Relaxed structures from a DFT study of the reaction O-H* + Si2Cl6 + NMe3 → O-Si(SiCl3)Cl2* + NMe3·HCl (first ligand exchange; SiCl3 = trichlorosilyl) on α-cristobalite SiO2(101) with 4.9 single silanols per nm²

They can include metastable forms, forms that only their symmetry keeps from distorting, and reference structures, such as a clean host or a free molecule. Many lattices were held, and may come from another functional. Learned potentials proposed many of the starting structures, and made any amorphous part.

A slab (3 C, 6 Cl, 25 H, 1 N, 64 O and 34 Si atoms), relaxed in r2SCAN+rVV10 with the first 40 atoms held:
133
Lattice="12.8567 0 0 -2.0524 12.6918 0 0 0 27.5" pbc="T T F"
H 7.08 2.814 6
H 3.353 5.987 6
H -0.375 9.16 6
H 8.755 12.333 6
H 1.73 0.184 6.474
H 10.859 3.357 6.474
H 7.132 6.53 6.474
H 3.405 9.703 6.474
O 5.86 1.102 7.332
O 2.133 4.275 7.332
O 11.262 7.448 7.332
O 7.535 10.621 7.332
Si 6.589 2.542 7.355
Si 2.862 5.715 7.355
Si -0.866 8.888 7.355
Si 8.264 12.061 7.355
Si 2.254 0.294 7.843
O 9.266 0.518 7.774
Si 11.383 3.467 7.843
O 5.539 3.691 7.774
Si 7.656 6.64 7.843
O 1.812 6.864 7.774
Si 3.929 9.813 7.843
O 10.942 10.037 7.774
O 0 2.816 7.898
O 9.129 5.989 7.898
O 5.402 9.162 7.898
O 1.675 12.335 7.898
Si 5.232 0.017 8.345
O 2.383 1.84 8.29
Si 1.505 3.19 8.345
O 11.512 5.013 8.29
Si 10.634 6.363 8.345
O 7.785 8.186 8.29
Si 6.907 9.536 8.345
O 4.058 11.358 8.29
O 7.806 2.577 8.414
O 4.078 5.75 8.414
O 0.351 8.923 8.414
O 9.48 12.096 8.414
Si 9.105 1.718 8.855
O 10.408 2.675 8.866
Si 5.376 4.894 8.851
O 6.682 5.844 8.868
Si 1.65 8.065 8.852
O 2.954 9.02 8.867
Si 10.781 11.239 8.855
O -0.773 12.196 8.865
O 5.254 0.659 9.825
O 1.539 3.837 9.82
O 10.63 6.979 9.84
O 6.948 10.178 9.818
O 5.156 4.327 10.348
O 1.443 7.488 10.347
O 8.912 1.143 10.354
O 10.607 10.675 10.36
O 0.063 2.169 11.206
O 5.512 8.495 11.237
O 1.775 11.66 11.239
Si 4.598 0.393 11.27
Si 0.852 3.582 11.251
O 9.194 5.358 11.339
Si 9.992 6.769 11.309
Si 6.283 9.918 11.258
O 3.569 1.587 11.624
O -0.162 4.789 11.588
O 5.243 11.119 11.562
O 9.002 7.998 11.651
Si 9.387 1.347 11.891
Si 5.643 4.523 11.879
Si 1.951 7.678 11.873
Si 11.091 10.895 11.893
O 10.867 0.749 12.128
O 7.102 3.871 12.089
O 3.423 7.052 12.075
O -0.298 10.276 12.144
O 9.483 2.91 12.282
O 5.771 6.074 12.304
O 2.072 9.239 12.271
O -1.647 12.465 12.261
O 5.761 0.407 12.394
Si 12.41 1.14 12.359
O 2.005 3.583 12.388
Si 8.63 4.278 12.414
O 11.179 6.774 12.411
Si 4.96 7.479 12.381
O 7.441 9.974 12.381
Si 1.254 10.627 12.383
Si 3.326 2.726 12.749
Si 5.031 12.223 12.726
O 8.351 0.53 12.833
O 4.591 3.732 12.831
Si -0.363 5.898 12.756
O 0.916 6.89 12.84
Si 8.772 9.14 12.788
O 10.044 10.132 12.855
O -0.228 1.859 13.81
O 5.19 8.214 13.8
O 1.493 11.303 13.849
O 8.697 4.876 13.92
O 4.706 11.454 14.13
H 0.674 1.811 14.161
O 2.975 2.044 14.188
H -0.479 4.207 14.214
O -0.625 5.162 14.182
H 9.547 5.197 14.244
H 5.023 10.54 14.192
H 2.412 11.303 14.158
O 8.554 8.495 14.259
H 3.407 1.209 14.405
H 7.655 8.174 14.403
H 4.898 7.683 14.675
H 4.531 5.094 14.87
Cl 6.367 2.202 15.136
H 2.613 6.491 15.075
H 6.071 5.555 15.62
C 4.985 5.548 15.752
N 4.494 6.919 15.905
C 3.032 6.947 15.975
H 2.689 7.983 16.032
H 4.737 4.934 16.629
Cl 8.407 0.17 16.822
Si 6.593 1.072 16.805
H 2.66 6.401 16.854
Cl 3.045 12.38 16.911
H 6.183 7.56 16.971
C 5.095 7.568 17.069
H 4.754 8.605 17.126
H 4.824 7.053 18.002
Cl 7.526 4.153 18.348
Si 6.408 2.479 18.653
Cl 4.458 3.018 18.903
Cl 7.052 1.526 20.329

A slab (3 C, 6 Cl, 25 H, 1 N, 64 O and 34 Si atoms), relaxed in r2SCAN+rVV10 with the first 40 atoms held:
133
Lattice="12.8567 0 0 -2.0524 12.6918 0 0 0 27.5" pbc="T T F"
H 7.08 2.814 6
H 3.353 5.987 6
H -0.375 9.16 6
H 8.755 12.333 6
H 1.73 0.184 6.474
H 10.859 3.357 6.474
H 7.132 6.53 6.474
H 3.405 9.703 6.474
O 5.86 1.102 7.332
O 2.133 4.275 7.332
O 11.262 7.448 7.332
O 7.535 10.621 7.332
Si 6.589 2.542 7.355
Si 2.862 5.715 7.355
Si -0.866 8.888 7.355
Si 8.264 12.061 7.355
Si 2.254 0.294 7.843
O 9.266 0.518 7.774
Si 11.383 3.467 7.843
O 5.539 3.691 7.774
Si 7.656 6.64 7.843
O 1.812 6.864 7.774
Si 3.929 9.813 7.843
O 10.942 10.037 7.774
O 0 2.816 7.898
O 9.129 5.989 7.898
O 5.402 9.162 7.898
O 1.675 12.335 7.898
Si 5.232 0.017 8.345
O 2.383 1.84 8.29
Si 1.505 3.19 8.345
O 11.512 5.013 8.29
Si 10.634 6.363 8.345
O 7.785 8.186 8.29
Si 6.907 9.536 8.345
O 4.058 11.358 8.29
O 7.806 2.577 8.414
O 4.078 5.75 8.414
O 0.351 8.923 8.414
O 9.48 12.096 8.414
Si 1.645 8.066 8.849
Si 10.778 11.239 8.849
Si 9.107 1.716 8.851
O 10.407 2.677 8.865
Si 5.381 4.894 8.851
O 6.679 5.854 8.868
O 2.957 9.011 8.87
O -0.773 12.192 8.866
O 5.253 0.643 9.833
O 1.574 3.83 9.824
O 10.627 7.016 9.828
O 6.94 10.154 9.829
O 8.93 1.108 10.335
O 1.388 7.499 10.34
O 10.561 10.664 10.339
O 5.221 4.326 10.359
O 0.172 2.105 11.202
Si 4.659 0.369 11.308
Si 0.929 3.532 11.267
O 9.264 5.329 11.275
Si 10.036 6.752 11.308
Si 6.331 9.948 11.302
O 1.853 11.628 11.299
O 5.538 8.531 11.352
O -0.116 4.71 11.617
O 5.307 11.151 11.611
O 3.63 1.561 11.681
Si 9.473 1.315 11.849
Si 1.949 7.637 11.848
O 9.02 7.921 11.76
Si -1.718 10.838 11.842
Si 5.728 4.51 11.884
O 3.433 6.997 11.904
O -0.252 10.176 11.941
O 10.949 0.693 12.043
O 7.2 3.905 12.134
O 9.601 2.886 12.185
O -1.561 12.396 12.25
Si 12.489 1.067 12.332
O 5.811 6.07 12.322
Si 4.926 7.417 12.34
O 2.104 9.177 12.321
O 5.851 0.429 12.393
O 2.085 3.552 12.403
Si 8.761 4.248 12.375
O 11.251 6.746 12.375
O 7.53 9.997 12.376
Si 1.256 10.564 12.372
O 8.449 0.561 12.842
Si 3.416 2.718 12.79
O 4.686 3.729 12.847
Si -0.324 5.844 12.754
O 0.977 6.809 12.844
Si 8.822 9.127 12.824
O 10.126 10.084 12.844
Si 5.118 12.266 12.775
O -0.191 1.775 13.794
O 1.322 11.238 13.84
O 8.975 4.827 13.876
O 4.973 7.927 13.897
H 0.661 1.632 14.226
H 9.887 4.973 14.164
O -0.671 5.124 14.174
H 4.486 8.723 14.182
O 4.908 11.461 14.15
O 3.115 2.118 14.269
H -0.406 4.199 14.263
O 8.545 8.51 14.3
H 1.845 10.795 14.525
H 3.75 1.488 14.637
H 6.625 4.935 14.841
H 8.143 9.141 14.912
H 5.195 6.844 15.185
H 4.343 4.606 15.293
H 7.463 6.41 15.364
Cl 6.278 1.03 15.642
C 6.768 5.628 15.666
Cl 3.417 9.869 15.832
Si 4.834 11.626 15.797
N 5.456 6.247 16.003
Cl 6.877 11.062 16.106
C 4.399 5.22 16.191
H 3.448 5.721 16.367
H 7.139 5.088 16.538
H 6.297 7.935 16.947
H 4.661 4.596 17.047
C 5.562 7.162 17.171
H 4.595 7.63 17.347
H 5.872 6.587 18.043
Si 4.463 11.806 18.123
Cl 2.502 12.247 18.55
Cl 7.669 0.581 18.978
Cl 4.906 10.065 19.145

A slab (3 C, 6 Cl, 25 H, 1 N, 64 O and 34 Si atoms), relaxed in r2SCAN+rVV10 with the first 40 atoms held:
133
Lattice="12.8567 0 0 -2.0524 12.6918 0 0 0 27.5" pbc="T T F"
H 7.08 2.814 6
H 3.353 5.987 6
H -0.375 9.16 6
H 8.755 12.333 6
H 1.73 0.184 6.474
H 10.859 3.357 6.474
H 7.132 6.53 6.474
H 3.405 9.703 6.474
O 5.86 1.102 7.332
O 2.133 4.275 7.332
O 11.262 7.448 7.332
O 7.535 10.621 7.332
Si 6.589 2.542 7.355
Si 2.862 5.715 7.355
Si -0.866 8.888 7.355
Si 8.264 12.061 7.355
Si 2.254 0.294 7.843
O 9.266 0.518 7.774
Si 11.383 3.467 7.843
O 5.539 3.691 7.774
Si 7.656 6.64 7.843
O 1.812 6.864 7.774
Si 3.929 9.813 7.843
O 10.942 10.037 7.774
O 0 2.816 7.898
O 9.129 5.989 7.898
O 5.402 9.162 7.898
O 1.675 12.335 7.898
Si 5.232 0.017 8.345
O 2.383 1.84 8.29
Si 1.505 3.19 8.345
O 11.512 5.013 8.29
Si 10.634 6.363 8.345
O 7.785 8.186 8.29
Si 6.907 9.536 8.345
O 4.058 11.358 8.29
O 7.806 2.577 8.414
O 4.078 5.75 8.414
O 0.351 8.923 8.414
O 9.48 12.096 8.414
Si 1.646 8.066 8.842
Si 10.777 11.237 8.85
Si 9.107 1.72 8.856
O 10.411 2.672 8.869
Si 5.376 4.897 8.858
O 6.686 5.842 8.865
O 2.954 9.017 8.87
O -0.772 12.188 8.868
O 5.261 0.618 9.847
O 1.539 3.822 9.831
O 10.671 6.98 9.836
O 6.982 10.168 9.826
O 1.395 7.478 10.32
O 10.549 10.649 10.335
O 8.915 1.155 10.364
O 5.156 4.374 10.37
O 0.212 2.051 11.22
O 5.645 8.363 11.188
Si 4.635 0.308 11.301
Si 0.931 3.502 11.29
O 9.329 5.237 11.276
Si 10.087 6.669 11.306
Si 6.374 9.797 11.264
O 1.792 11.593 11.251
O 5.274 10.934 11.634
O 3.655 1.505 11.727
O -0.124 4.654 11.695
O 9.038 7.831 11.706
Si 1.983 7.62 11.814
Si 11.099 10.787 11.85
Si 9.456 1.301 11.887
Si 5.696 4.518 11.892
O 3.466 6.997 11.876
O 10.942 0.711 12.043
O 7.175 3.89 11.987
O -0.293 10.114 11.967
Si 4.955 7.445 12.343
O 2.093 9.167 12.279
Si 1.223 10.526 12.328
O -1.611 12.335 12.284
O 5.835 0.228 12.395
Si 12.49 1.043 12.36
O 9.487 2.829 12.387
O 2.117 3.523 12.39
Si 8.698 4.239 12.394
O 5.781 6.046 12.426
O 11.273 6.685 12.401
O 7.517 9.86 12.399
Si 5.131 12.127 12.692
O 8.465 0.384 12.81
Si 3.429 2.687 12.814
O 4.714 3.662 12.849
Si -0.273 5.827 12.811
O 1.017 6.806 12.818
Si 8.829 8.993 12.814
O 10.102 9.991 12.835
O 4.952 8.312 13.707
O -0.218 1.743 13.813
O 1.385 11.256 13.773
O 8.874 4.871 13.876
H 8.667 5.801 14.037
H 5.112 10.214 14.043
H 0.665 1.806 14.199
H 2.925 5.817 14.238
O 8.604 8.255 14.235
O 5.049 11.212 14.164
O 3.095 2.091 14.286
O -0.367 5.244 14.314
H 11.846 4.552 14.491
H 4.517 7.823 14.582
H 1.134 10.783 14.569
H 3.749 1.51 14.692
H 4.446 5.229 14.947
H 8.062 8.722 14.89
H 1.994 7.901 14.978
C 3.511 5.75 15.156
Cl 8.955 11.889 15.227
Cl 6.436 0.975 15.29
N 3.806 7.097 15.664
Si 5.392 11.8 15.83
Cl 9.631 2.107 15.855
H 2.936 5.169 15.89
C 2.562 7.836 15.908
Cl 6.427 9.823 16.158
Si 9.523 0.121 16.285
H 2.808 8.84 16.262
H 5.557 6.528 16.671
H 1.939 7.331 16.659
C 4.598 6.997 16.896
Cl 3.963 11.309 17.237
H 4.78 7.993 17.297
H 4.072 6.391 17.646
Cl 7.814 12.565 18.28

A slab (3 C, 6 Cl, 25 H, 1 N, 64 O and 34 Si atoms), relaxed in r2SCAN+rVV10 with the first 40 atoms held:
133
Lattice="12.8567 0 0 -2.0524 12.6918 0 0 0 27.5" pbc="T T F"
H 7.08 2.814 6
H 3.353 5.987 6
H -0.375 9.16 6
H 8.755 12.333 6
H 1.73 0.184 6.474
H 10.859 3.357 6.474
H 7.132 6.53 6.474
H 3.405 9.703 6.474
O 5.86 1.102 7.332
O 2.133 4.275 7.332
O 11.262 7.448 7.332
O 7.535 10.621 7.332
Si 6.589 2.542 7.355
Si 2.862 5.715 7.355
Si -0.866 8.888 7.355
Si 8.264 12.061 7.355
Si 2.254 0.294 7.843
O 9.266 0.518 7.774
Si 11.383 3.467 7.843
O 5.539 3.691 7.774
Si 7.656 6.64 7.843
O 1.812 6.864 7.774
Si 3.929 9.813 7.843
O 10.942 10.037 7.774
O 0 2.816 7.898
O 9.129 5.989 7.898
O 5.402 9.162 7.898
O 1.675 12.335 7.898
Si 5.232 0.017 8.345
O 2.383 1.84 8.29
Si 1.505 3.19 8.345
O 11.512 5.013 8.29
Si 10.634 6.363 8.345
O 7.785 8.186 8.29
Si 6.907 9.536 8.345
O 4.058 11.358 8.29
O 7.806 2.577 8.414
O 4.078 5.75 8.414
O 0.351 8.923 8.414
O 9.48 12.096 8.414
Si 5.377 4.893 8.85
Si 1.646 8.066 8.84
Si 9.107 1.722 8.856
O 10.411 2.675 8.865
O 6.679 5.849 8.867
O 2.955 9.015 8.87
Si 10.78 11.236 8.855
O -0.773 12.192 8.866
O 5.248 0.651 9.829
O 1.533 3.835 9.826
O 10.702 7.003 9.82
O 6.923 10.141 9.844
O 5.176 4.317 10.346
O 1.401 7.467 10.318
O 10.588 10.654 10.348
O 8.925 1.173 10.366
O 9.273 5.339 11.246
Si 4.649 0.379 11.299
O 0.203 2.11 11.266
Si 0.926 3.554 11.293
Si 10.071 6.748 11.277
Si 6.359 9.909 11.336
O 1.861 11.632 11.305
O 5.569 8.498 11.397
O 9.064 7.954 11.617
O 3.614 1.554 11.691
O -0.119 4.722 11.683
O 5.337 11.114 11.684
Si 1.997 7.627 11.805
Si 9.479 1.376 11.879
Si 5.737 4.487 11.853
O 3.458 6.945 11.883
Si -1.718 10.821 11.864
O 10.944 0.73 12.041
O 7.212 3.859 11.994
O -0.238 10.185 11.999
O 2.157 9.177 12.231
O 9.595 2.93 12.304
O 5.849 6.041 12.293
O -1.59 12.38 12.266
O 5.854 0.433 12.374
Si 12.485 1.066 12.376
O 2.123 3.603 12.385
Si 8.729 4.292 12.362
O 11.247 6.739 12.389
Si 4.94 7.377 12.37
O 7.556 9.941 12.412
Si 1.29 10.54 12.361
Si 3.424 2.734 12.783
O 4.727 3.694 12.841
Si -0.296 5.891 12.794
O 1.009 6.858 12.832
Si 8.856 9.046 12.8
Si 5.13 12.295 12.759
O 8.449 0.594 12.857
O 10.14 10.034 12.856
O 8.914 4.92 13.846
O -0.246 1.718 13.855
O 4.775 7.888 13.9
O 1.391 11.115 13.878
H 8.719 5.855 14.005
H 0.635 1.775 14.243
O 8.64 8.214 14.165
O 4.874 11.626 14.221
O 3.085 2.155 14.265
O -0.399 5.312 14.303
H 2.412 5.385 14.444
H 2.218 10.984 14.354
H 11.7 4.75 14.501
H 5.433 8.422 14.451
H 3.734 1.576 14.682
H 8.01 8.577 14.836
H 3.894 7.138 15.079
H 1.544 7.523 15.105
H 3.915 4.763 15.184
Cl 8.605 11.795 15.254
C 2.989 5.308 15.365
Cl 6.175 1.367 15.724
Si 4.98 12.156 15.746
N 3.327 6.677 15.839
Cl 6.374 9.241 15.913
C 2.109 7.505 16.036
H 2.396 4.802 16.127
H 2.418 8.512 16.316
Si 7.177 12.444 16.541
Cl 9.517 1.774 16.712
H 1.503 7.059 16.825
H 5.05 6.032 16.86
Cl 3.681 11.093 16.921
C 4.171 6.643 17.062
H 4.49 7.658 17.296
H 3.588 6.208 17.875
Cl 7.41 11.64 18.392

A slab (3 C, 6 Cl, 25 H, 1 N, 64 O and 34 Si atoms), relaxed in r2SCAN+rVV10 with the first 40 atoms held:
133
Lattice="12.8567 0 0 -2.0524 12.6918 0 0 0 27.5" pbc="T T F"
H 7.08 2.814 6
H 3.353 5.987 6
H -0.375 9.16 6
H 8.755 12.333 6
H 1.73 0.184 6.474
H 10.859 3.357 6.474
H 7.132 6.53 6.474
H 3.405 9.703 6.474
O 5.86 1.102 7.332
O 2.133 4.275 7.332
O 11.262 7.448 7.332
O 7.535 10.621 7.332
Si 6.589 2.542 7.355
Si 2.862 5.715 7.355
Si -0.866 8.888 7.355
Si 8.264 12.061 7.355
Si 2.254 0.295 7.843
O 9.267 0.518 7.773
Si 11.383 3.467 7.843
O 5.539 3.691 7.773
Si 7.656 6.64 7.843
O 1.812 6.864 7.773
Si 3.929 9.813 7.843
O 10.941 10.037 7.773
O 0 2.816 7.898
O 9.129 5.989 7.898
O 5.402 9.162 7.898
O 1.675 12.335 7.898
Si 5.232 0.017 8.345
O 2.383 1.84 8.29
Si 1.505 3.19 8.345
O 11.512 5.013 8.29
Si 10.634 6.363 8.345
O 7.785 8.186 8.29
Si 6.907 9.536 8.345
O 4.058 11.358 8.29
O 7.806 2.577 8.414
O 4.078 5.75 8.414
O 0.351 8.923 8.414
O 9.481 12.096 8.414
Si 9.105 1.721 8.851
O 10.409 2.674 8.865
Si 5.378 4.892 8.855
O 6.681 5.847 8.866
Si 1.652 8.069 8.854
O 2.957 9.02 8.866
Si 10.776 11.236 8.851
O -0.775 12.19 8.867
O 5.266 0.619 9.841
O 1.523 3.83 9.83
O 10.67 7.014 9.817
O 6.934 10.179 9.822
O 10.54 10.641 10.334
O 8.902 1.16 10.35
O 5.18 4.322 10.356
O 1.464 7.513 10.362
O 0.105 2.135 11.235
O 9.208 5.327 11.193
Si 9.987 6.747 11.247
O 5.481 8.51 11.231
Si 4.61 0.379 11.294
Si 0.874 3.561 11.279
Si 6.266 9.931 11.264
O 1.733 11.678 11.293
O 3.608 1.613 11.592
O -0.155 4.753 11.646
O 8.954 7.939 11.586
O 5.251 11.138 11.602
Si 9.389 1.372 11.88
Si 5.657 4.525 11.892
Si 1.928 7.718 11.9
Si 11.049 10.823 11.86
O -0.34 10.19 12.034
O 10.857 0.74 12.092
O 7.138 3.927 12.124
O 3.404 7.115 12.151
O -1.688 12.391 12.235
Si 12.406 1.086 12.345
O 9.522 2.936 12.27
O 5.771 6.092 12.276
O 2.021 9.265 12.346
O 5.762 0.388 12.429
O 2.036 3.573 12.406
Si 8.683 4.312 12.351
O 11.144 6.761 12.377
Si 4.956 7.481 12.374
O 7.429 9.937 12.389
Si 1.169 10.649 12.419
Si 8.736 9.054 12.744
O 8.34 0.606 12.832
Si 3.364 2.71 12.756
O 4.616 3.735 12.849
Si -0.393 5.908 12.757
O 0.886 6.896 12.833
O 10.019 10.035 12.834
Si 5.057 12.248 12.776
O -0.253 1.752 13.824
O 8.904 5.05 13.794
O 5.185 8.182 13.832
O 1.302 11.366 13.853
H 0.665 1.782 14.137
H 9.804 4.998 14.15
H 6.102 8.201 14.146
H 3.331 1.038 14.246
O 3.035 1.957 14.162
O -0.767 5.273 14.208
H 8.667 7.385 14.232
O 8.39 8.308 14.152
H 4.827 10.559 14.194
O 4.955 11.515 14.217
H -0.289 4.501 14.532
H 1.332 10.785 14.713
H 2.847 8.752 14.806
H 0.468 8.307 14.875
Cl 8.25 11.875 15.184
Cl -1.286 12.014 15.546
C 2.77 9.192 15.8
Cl 10.106 2.846 15.87
C 0.403 8.783 15.855
H 3.537 9.962 15.908
H -0.578 9.25 15.958
N 1.45 9.8 15.975
Si 9.769 12.413 16.406
H 2.953 8.405 16.547
Cl 0.495 3.026 16.644
H 0.509 8.005 16.627
Si 11.605 2.001 16.947
C 1.381 10.471 17.273
H 2.113 11.281 17.303
H 0.385 10.888 17.423
H 1.596 9.771 18.094
Cl 9.667 11.315 18.123
Cl 11.145 2.169 18.924

A slab (3 C, 6 Cl, 25 H, 1 N, 64 O and 34 Si atoms), relaxed in r2SCAN+rVV10 with the first 40 atoms held:
133
Lattice="12.8567 0 0 -2.0524 12.6918 0 0 0 27.5" pbc="T T F"
H 7.08 2.814 6
H 3.353 5.987 6
H -0.375 9.16 6
H 8.755 12.333 6
H 1.73 0.184 6.474
H 10.859 3.357 6.474
H 7.132 6.53 6.474
H 3.405 9.703 6.474
O 5.86 1.102 7.332
O 2.133 4.275 7.332
O 11.262 7.448 7.332
O 7.535 10.621 7.332
Si 6.589 2.542 7.355
Si 2.862 5.715 7.355
Si -0.866 8.888 7.355
Si 8.264 12.061 7.355
Si 2.254 0.295 7.843
O 9.267 0.518 7.773
Si 11.383 3.467 7.843
O 5.539 3.691 7.773
Si 7.656 6.64 7.843
O 1.812 6.864 7.773
Si 3.929 9.813 7.843
O 10.941 10.037 7.773
O 0 2.816 7.898
O 9.129 5.989 7.898
O 5.402 9.162 7.898
O 1.675 12.335 7.898
Si 5.232 0.017 8.345
O 2.383 1.84 8.29
Si 1.505 3.19 8.345
O 11.512 5.013 8.29
Si 10.634 6.363 8.345
O 7.785 8.186 8.29
Si 6.907 9.536 8.345
O 4.058 11.358 8.29
O 7.806 2.577 8.414
O 4.078 5.75 8.414
O 0.351 8.923 8.414
O 9.481 12.096 8.414
Si 9.106 1.721 8.848
Si 10.778 11.237 8.846
O 10.409 2.675 8.865
Si 5.376 4.891 8.856
O 6.681 5.846 8.867
Si 1.649 8.068 8.851
O 2.957 9.018 8.867
O -0.774 12.191 8.866
O 5.283 0.619 9.842
O 1.539 3.837 9.825
O 10.649 7.009 9.823
O 6.938 10.162 9.832
O 8.916 1.14 10.342
O 10.553 10.644 10.328
O 5.17 4.322 10.356
O 1.435 7.505 10.351
O 0.13 2.134 11.217
O 9.224 5.334 11.246
Si 4.638 0.351 11.295
Si 0.898 3.559 11.276
Si 10.001 6.755 11.276
O 5.502 8.494 11.271
Si 6.303 9.904 11.288
O 1.792 11.637 11.282
O 3.619 1.564 11.611
O 8.98 7.95 11.643
O 5.279 11.107 11.638
O -0.132 4.741 11.655
Si 11.102 10.832 11.838
Si 9.436 1.362 11.859
Si 5.669 4.493 11.89
Si 1.947 7.679 11.875
O 3.419 7.045 12.047
O -0.295 10.172 11.987
O 10.902 0.724 12.068
O 7.149 3.876 12.072
O 9.553 2.923 12.24
O -1.615 12.401 12.209
Si 12.45 1.078 12.325
O 5.778 6.05 12.312
O 2.067 9.224 12.336
O 5.793 0.358 12.432
O 2.062 3.552 12.4
Si 8.683 4.282 12.36
O 11.185 6.762 12.377
Si 4.954 7.434 12.373
O 7.463 9.917 12.413
Si 1.213 10.607 12.398
O 8.398 0.588 12.829
Si 3.379 2.678 12.76
O 4.643 3.685 12.85
Si -0.366 5.898 12.765
O 0.922 6.876 12.841
Si 8.806 9.085 12.794
O 10.074 10.084 12.832
Si 5.102 12.249 12.773
O -0.217 1.735 13.811
O 8.807 4.935 13.84
O 1.326 11.318 13.838
O 5.188 8.042 13.865
H 5.032 8.984 14.004
H 0.702 1.772 14.122
H 3.318 1.009 14.246
O 3.037 1.932 14.169
H 9.698 5.134 14.16
O -0.729 5.264 14.218
O 4.984 11.506 14.224
O 8.692 8.449 14.276
H 7.981 7.817 14.426
H -0.3 4.449 14.5
H 1.332 10.719 14.682
H 2.67 8.486 14.784
H 5.629 11.778 14.883
H 0.311 8.247 14.981
Cl 8.332 11.874 15.103
Cl -1.24 12.015 15.581
C 2.718 9.04 15.722
H 3.516 9.783 15.651
Cl 10.117 2.826 15.846
C 0.345 8.753 15.949
N 1.444 9.722 15.953
H -0.604 9.267 16.111
Si 9.802 12.414 16.401
H 2.952 8.333 16.532
Cl 0.496 3.026 16.66
H 0.477 7.993 16.734
Si 11.607 1.998 16.941
C 1.495 10.455 17.218
H 2.274 11.22 17.163
H 0.537 10.94 17.404
H 1.718 9.782 18.061
Cl 9.623 11.297 18.096
Cl 11.123 2.145 18.914

A slab (3 C, 6 Cl, 25 H, 1 N, 64 O and 34 Si atoms), relaxed in r2SCAN+rVV10 with the first 40 atoms held:
133
Lattice="12.8567 0 0 -2.0524 12.6918 0 0 0 27.5" pbc="T T F"
H 7.08 2.814 6
H 3.353 5.987 6
H -0.375 9.16 6
H 8.755 12.333 6
H 1.73 0.184 6.474
H 10.859 3.357 6.474
H 7.132 6.53 6.474
H 3.405 9.703 6.474
O 5.86 1.102 7.332
O 2.133 4.275 7.332
O 11.262 7.448 7.332
O 7.535 10.621 7.332
Si 6.589 2.542 7.355
Si 2.862 5.715 7.355
Si -0.866 8.888 7.355
Si 8.264 12.061 7.355
Si 2.254 0.295 7.843
O 9.267 0.518 7.773
Si 11.383 3.467 7.843
O 5.539 3.691 7.773
Si 7.656 6.64 7.843
O 1.812 6.864 7.773
Si 3.929 9.813 7.843
O 10.941 10.037 7.773
O 0 2.816 7.898
O 9.129 5.989 7.898
O 5.402 9.162 7.898
O 1.675 12.335 7.898
Si 5.232 0.017 8.345
O 2.383 1.84 8.29
Si 1.505 3.19 8.345
O 11.512 5.013 8.29
Si 10.634 6.363 8.345
O 7.785 8.186 8.29
Si 6.907 9.536 8.345
O 4.058 11.358 8.29
O 7.806 2.577 8.414
O 4.078 5.75 8.414
O 0.351 8.923 8.414
O 9.481 12.096 8.414
Si 1.646 8.066 8.844
Si 10.785 11.24 8.848
Si 9.102 1.717 8.866
O 10.408 2.671 8.866
Si 5.374 4.895 8.856
O 6.685 5.841 8.867
O 2.956 9.013 8.867
O -0.774 12.2 8.864
O 5.27 0.678 9.81
O 1.504 3.823 9.833
O 10.697 6.966 9.835
O 6.966 10.145 9.839
O 1.382 7.496 10.328
O 10.636 10.648 10.345
O 8.896 1.169 10.379
O 5.128 4.375 10.366
O 5.509 8.463 11.239
O 1.805 11.655 11.198
Si 4.624 0.392 11.253
O 0.045 2.181 11.273
Si 0.856 3.584 11.291
O 9.224 5.314 11.278
Si 10.028 6.723 11.273
Si 6.301 9.879 11.283
O 9.014 7.953 11.543
O 3.582 1.575 11.604
O 5.29 11.09 11.604
O -0.142 4.799 11.663
Si 1.938 7.679 11.831
Si 9.357 1.32 11.931
Si 5.624 4.528 11.9
O 3.395 6.998 11.926
Si -1.728 10.884 11.87
O 7.102 3.899 12.023
O 10.845 0.725 12.131
O 2.124 9.238 12.227
O -0.256 10.287 12.155
O -1.657 12.451 12.234
Si 4.89 7.446 12.345
O 5.792 0.401 12.362
Si 12.386 1.117 12.386
O 9.437 2.88 12.374
O 2.033 3.558 12.4
Si 8.628 4.273 12.375
O 5.743 6.072 12.395
O 11.16 6.75 12.427
O 7.452 9.841 12.432
Si 1.308 10.63 12.358
Si 8.836 9.054 12.715
Si 3.348 2.69 12.757
Si -0.341 5.934 12.809
O 0.913 6.95 12.84
O 10.074 10.089 12.81
Si 5.012 12.173 12.794
O 8.354 0.477 12.885
O 4.612 3.698 12.851
O 4.939 8.168 13.805
H 4.677 9.103 13.824
O 1.599 11.312 13.812
O 12.549 1.735 13.879
O 8.801 4.944 13.858
H 8.564 5.882 13.925
O 8.711 8.258 14.135
H 2.543 11.323 14.065
O 4.599 11.387 14.125
H 3.303 1.026 14.247
H 0.591 1.927 14.181
O 3.041 1.953 14.176
O -0.461 5.316 14.298
H 11.647 4.738 14.484
H 9.505 8.198 14.675
H 5.177 11.14 15.105
H 6.856 9.283 15.293
H 7.636 10.876 15.327
Cl 6.828 2.58 15.395
Cl 10.128 2.695 15.853
Cl 6.639 6.358 15.888
C 7.033 10.168 15.9
N 5.748 10.792 16.234
H 4.719 8.964 16.271
H 8.619 0.009 16.462
Si 8.319 3.239 16.604
Cl 9.92 6.468 16.618
H 7.577 9.879 16.809
C 4.854 9.841 16.906
Si 8.131 5.549 16.996
C 5.928 12.014 17.02
H 3.886 10.316 17.076
H 4.959 12.488 17.182
H 5.275 9.524 17.868
H 6.395 11.799 17.989
Cl 8.12 2.346 18.437
Cl 7.694 5.878 18.961
